Simulation summary

gallium(III) sulfide (103) (space group I-42d) / r2SCAN meta-GGA / surface energy γ 0.5 J m-2
SnGeSi2 (211) (space group I-42d) / r2SCAN meta-GGA (remark: may be polar) / surface energy γ 1.2 J m-2
NaTl3Ag2Mg2Hg2S10 (011) (space group C222) / r2SCAN meta-GGA / surface energy γ 0.4 J m-2
Co2SnAs (011) (space group P2_1/c) / r2SCAN+rVV10 / surface energy γ 1.5 J m-2
AgZn2BSe4 (001) (space group I-42m) / r2SCAN meta-GGA / surface energy γ 0.5 J m-2
As2P2S7 (110) (space group P2_1/c) / r2SCAN+rVV10 / surface energy γ 0.2 J m-2
Cs2Ge2SiO7 (001) (space group C2), another cut of the same face / r2SCAN+rVV10 (remark: may be polar) / surface energy γ 1.7 J m-2
Ag4TiGe3Te8 (space group R-3m), (11-23) surface / r2SCAN meta-GGA / surface energy γ 0.3 J m-2
Co8Ni (space group I4/mmm), (100) surface / r2SCAN meta-GGA / surface energy γ 2.7 J m-2
KHgSnNb3S6 (0001) (space group P6_3) / r2SCAN+rVV10 (remark: perhaps lowered by a distortion) / surface energy γ 0.3 J m-2
Co18Au20Ge3 (0001) (space group P3) / r2SCAN meta-GGA / surface energy γ 0.7 J m-2
Ba8Sn3Sb4O24 (010) (space group Cmmm) / r2SCAN meta-GGA / surface energy γ 1.0 J m-2
Cu3POSe3 (space group Cm), (010) surface / r2SCAN meta-GGA / surface energy γ 0.4 J m-2
DyOF (space group F-43m), (331) surface / r2SCAN meta-GGA / surface energy γ 1.1 J m-2
ScIn3(PO4)4 (210) (space group P-4m2) / r2SCAN meta-GGA / surface energy γ 0.9 J m-2
Sn(PO4)F (011) (space group C2/c) / r2SCAN meta-GGA / surface energy γ 1.1 J m-2